Computed values

Task: estimate the r2SCAN+rVV10 result for PtCd in P2₁3.
Answer: calculated band gap Eg 0.0 eV

Task: estimate the r²SCAN result for TaOsIr in Pnma.
Answer: calculated band gap Eg 0.0 eV